Calculated properties

Formula; Space group; System; Method; Remark; ΔE_sub [eV]
tetragonal ordered BaMg₀.₅Zn₁.₅Si₂; #115; strontium at the barium position, substituted fraction x = 1/8; DFT-PBEsol; -; 0.02
rhombohedral IrCa₄O₆; #167; gallium at the iridium position, substituted fraction x = 1/4; DFT-PBEsol; -; -2.54
rhombohedral AlB₃As₄; #160; silicon at the arsenic position (site 4 of 4), substituted fraction x = 1/16; DFT (LDA); doubtful: it includes the strain energy of another functional's geometry; -0.01
rhombohedral Ni₄Ti₃; #148; tantalum at the titanium position, substituted fraction x = 1/12; DFT-HSE06; doubtful: it includes the strain energy of another functional's geometry; 0.45
trigonal ordered Ba₁.₅Ca₀.₅GeO₄; #164; selenium at the oxygen position (2-fold site), substituted fraction x = 1/16; r2SCAN+rVV10; doubtful: it includes the strain energy of another functional's geometry; 3.06
tetragonal AlMo₂W; #131; manganese at the tungsten position, substituted fraction x = 1/8; DFT-PBEsol; -; 0.20
orthorhombic W₂NbGe₂Si₄; #42; manganese at the niobium position, substituted fraction x = 1/4; DFT-HSE06; -; 2.98
tetragonal silver zinc phosphate; #82; tin at the phosphorus position, substituted fraction x = 1/5; DFT-PBEsol; -; 5.59
triclinic BiN₉; #2; carbon at the nitrogen position (site 1 of 9), substituted fraction x = 1/36; r2SCAN+D3(BJ); -; 2.19
rhombohedral Sc₄MgCaO₈; #160; titanium at the scandium position (4-fold site), substituted fraction x = 1/16; DFT-HSE06; doubtful: it includes the strain energy of another functional's geometry; 2.07
A15 IrMo₃; -; zinc at the iridium position, substituted fraction x = 1/8; DFT-PBEsol; -; 0.38
TcAg₂Br₆; -; magnesium at the silver position in a sheet, substituted fraction x = 1/8; DFT-HSE06; doubtful: the cells may differ in a second way, such as a distortion that only some of them made, so their differences needn't come from the stated change; -4.16
A15 SnMo₃; -; gallium at the molybdenum position, substituted fraction x = 1/24; rev-vdW-DF2; doubtful: it includes the strain energy of another functional's geometry; 0.92
CsSrCl3; P4/mbm; Br substituting for Cl (2-fold site), 1 in 18; DFT-r2SCAN; -; 0.39
Li2ThTl2S4; C2/m; Cl substituting for S (next to 1 Li), 1 in 16; GAM; doubtful: it includes the strain energy of another functional's geometry; 0.26
monoclinic NiZr₂Si₂; #12; germanium at the silicon position (4-fold site), substituted fraction x = 1/12; DFT-PBEsol; -; 0.39